Calculated properties

an O vacancy with added S near the interface of amorphous Al2O3 on amorphous In3GaZn2O8, 0.4 Å into the amorphous Al2O3 from interface 1 / HISS (remark: one site in one model; the passivant doesn't stay bonded at the defect; its depth differs with its charge; the same calculation in HSE06 missed its lab check) / (+6/+4) charge transition level above the VBM of amorphous In<sub>3</sub>GaZn<sub>2</sub>O<sub>8</sub> 1.67 eV / (+4/+2) charge transition level above the VBM of amorphous In<sub>3</sub>GaZn<sub>2</sub>O<sub>8</sub> 2.33 eV / (+4/0) charge transition level above the VBM of amorphous In<sub>3</sub>GaZn<sub>2</sub>O<sub>8</sub> 2.28 eV
Zn_Hf defect near the interface between amorphous HfO<sub>2</sub> and the amorphous In<sub>3</sub>GaZn<sub>2</sub>O<sub>8</sub> beneath it, 0.9 Å from interface 2 in a-HfO<sub>2</sub>, coordinated by 8 O / TASK (remark: one site in one model; a metastable level in HSE06; the glass itself may hold the carrier; includes a wider rearrangement of the stack; involves a charge at which the stack's own anions bond to each other; the same calculation in HSE06 missed its lab check) / (+1/0) charge transition level above the VBM of amorphous In<sub>3</sub>GaZn<sub>2</sub>O<sub>8</sub> 0.11 eV / (0/-1) charge transition level above the VBM of amorphous In<sub>3</sub>GaZn<sub>2</sub>O<sub>8</sub> 0.70 eV